Computed values

We ran ωB97M-V/SMD//B3LYP-D4 on the H₂PO₄⁻-induced splitting of the Si–N bond of the water-solvated silicon nitride cluster Si(NH₂)F₂-NHSiH₃ (3 extra explicit H2O, [etchant] = 1 M, associative pathway) (remark: this method missed its lab check) and found that its electronic energy of the reactant complex relative to the separated reactants is -40.4 kJ/mol, its electronic energy of the first transition state relative to the separated reactants (Si-O forms and H transfer) is -23.7 kJ/mol, its electronic energy of the first intermediate relative to the separated reactants (adduct) is -108.5 kJ/mol, its electronic energy of the second transition state relative to the separated reactants (Si-O forms) is -75.1 kJ/mol, its electronic energy of the second intermediate relative to the separated reactants (adduct) is -94.0 kJ/mol and its electronic energy of the third transition state relative to the separated reactants (H transfer) is -80.2 kJ/mol. When the HF₂⁻-induced splitting of the Si–N bond of the water-solvated silicon nitride cluster SiF₃-NHSi(NH₂)₃ (3 extra explicit H2O, [etchant] = 1 M, associative pathway) is calculated with ωB97M-V/SMD//B3LYP-D4 (remark: this method missed its lab check), the electronic energy of the reactant complex relative to the separated reactants is -44.9 kJ/mol, the electronic energy of the first transition state relative to the separated reactants (Si-F forms) is -40.2 kJ/mol, the electronic energy of the first intermediate relative to the separated reactants (adduct) is -124.7 kJ/mol, the electronic energy of the second transition state relative to the separated reactants (Si-F forms) is -87.6 kJ/mol, the electronic energy of the second intermediate relative to the separated reactants (adduct) is -132.3 kJ/mol and the electronic energy of the third transition state relative to the separated reactants (H transfer) is -98.8 kJ/mol.